Calculated properties

scalar-relativistic ωB97M-V run on an isolated pair of neutral Si and Kr atoms, lowest electronic state found, relative to the separate atoms (remark: not checked against measurements) finished: interaction energy (1.8 Å apart) = 4.939 eV, interaction energy (2 Å apart) = 2.285 eV, interaction energy (2.2 Å apart) = 1.024 eV, interaction energy (2.4 Å apart) = 0.415 eV, interaction energy (2.6 Å apart) = 0.125 eV, interaction energy (2.8 Å apart) = -0.004 eV